formula & space group & functional & heat of formation [eV per atom] \\
\hline
Hf$_{2}$FeIn & P4/mmm & r2SCAN & -0.12 \\